First-principles data

MgZnSe$_2$ (P-4m2), niobium incorporated on the magnesium sublattice, atomically ordered alloy, each species in equilibrium with its pure elemental phase by r2SCAN+rVV10 with HSE06 band edges (remark: not checked against measurements) -> defect formation energy E^f for a mid-gap Fermi level 2.62 eV, stable charge state q at midgap E$_F$ 1 e
InAl$_3$As$_4$ (P-43m), boron incorporated on the arsenic sublattice, atomically ordered alloy, each species in equilibrium with its pure elemental phase by r2SCAN with HSE06 band edges (remark: not checked against measurements) -> defect formation energy E^f for a mid-gap Fermi level 2.97 eV, stable charge state q at midgap E$_F$ -2 e
ZrSiO$_4$ (I4$_1$/amd), cadmium incorporated on the zirconium sublattice, each chemical potential set to the energy per atom of the pure element by rev-vdW-DF2 with HSE06 band edges (remark: not checked against measurements) -> defect formation energy E^f for a mid-gap Fermi level 8.26 eV, stable charge state q at midgap E$_F$ -2 e
Al4Sb3As (P-43m), Ca on Al's site, an ordered alloy, with the pure elements as reservoirs by r2SCAN+rVV10 with HSE06 band edges (remark: not checked against measurements) -> defect formation energy E^f for a mid-gap Fermi level 0.04 eV, stable charge state q at midgap E$_F$ -1 e
Ga$_7$AlAs$_8$ (F-43m), nickel incorporated on the aluminum sublattice, atomically ordered alloy, each species in equilibrium with its pure elemental phase by r2SCAN with HSE06 band edges (remark: not checked against measurements) -> defect formation energy E^f for a mid-gap Fermi level 1.84 eV, stable charge state q at midgap E$_F$ -1 e
antiferroelectric PbZrO$_3$, zinc incorporated on the lead sublattice, at the 4g position with 4 O nearest neighbors at 2.50 Å on average, using the elemental phases as reservoirs by HSE06 (remark: not checked against measurements) -> defect formation energy E^f for a mid-gap Fermi level 0.30 eV, stable charge state q at midgap E$_F$ 0.00 e, formation energy at the VBM for charge state +2 -0.56 eV, formation energy at the VBM for charge state 0 0.30 eV, formation energy at the VBM for charge state -2 6.70 eV
zinc-blende CdTe, yttrium incorporated on the cadmium sublattice, each chemical potential set to the energy per atom of the pure element by r2SCAN+rVV10 with HSE06 band edges (remark: not checked against measurements) -> defect formation energy E^f for a mid-gap Fermi level -1.89 eV, stable charge state q at midgap E$_F$ 1 e